crystal & system & theory & remark & result \\
\hline
amorphous phase of HfSiO$_4$ & reaction Hf-O + NH3 → Hf-NH2 + H-O of one molecule with one Hf-O bond, single site chosen for a low-energy TS and product: bond length 1.97 Å, Hf under attack bound to 6 O, departing O bound to 2 Hf with a bond angle of 107° & rev-vdW-DF2 on r²SCAN+rVV10 geometries & the same calculation in r2SCAN+rVV10 missed its lab check on reaction energies; a learned potential made the glass; other bonds change too; the search is unsure in glasses with a metal; the attacked bond doesn't fully break & ΔE$_r$ with respect to the isolated gas molecule and the empty glass host (exothermic if < 0) -0.84 eV \\
the reaction CH3C(CH2)(CH3)N* → CH3C(CH2)CH3* + N* on W(110) & - & optB88-vdW//rev-vdW-DF2 & not checked against measurements & energy of reaction with all species adsorbed separately -0.42 eV \\
Mo(110) at a terrace loading of 3.6 Cl/nm² & etch step *MoOCl + *Cl → MoOCl2(g) (the Mo is an adatom, and takes Cl from the terrace), 1.12 nm² supercell & rev-vdW-DF2//r²SCAN+rVV10 & not checked against measurements; the open-shell product is less sure & ΔE to the separated products 5.54 eV; E$_{des}$ of the product from its lowest-energy adsorbed state found 5.14 eV \\
hydroxylated m-ZrO$_2$(-111) surface (4.5 bridging OH/nm²) & reaction MoO2Br2 → MoO2Br* + Br*, surface cell area 1.33 nm² & r²SCAN+rVV10 & not checked against measurements & energy of the adsorbed products relative to the separated reactants -2.66 eV \\